Calculated properties

Formula, Space group, Theory, Theoretical E_g [eV]
covellite CuS, P63/mmc, HSEsol, 0.00
TiFeIrAl, F-43m, GW (G0W0@r2SCAN), 0.54
stannite Cu2CdGeTe4, -, GW (G0W0@HSE06), 0.92
Sr5Sn2Bi, I4/mcm, r2SCAN, 0.33